- In7Sn2 (P-31m): LDA (VWN) calculated band gap 0.0 eV
- K2SeI4 (I4/mmm): GGA-PBEsol (remark: without LO-TO splitting) top optical phonon 156 cm⁻¹
- HgCd3Te4 (Amm2), on the lattice of HgZn3Te4: LDA+SOC (remark: without LO-TO splitting) top optical phonon 210 cm⁻¹
- rhombohedral HfZrN2 (No. 166), in the YHfN2 lattice: r²SCAN (remark: doubtful: two programs disagree under PBEsol) Drude plasma energy (along c) 5.936 eV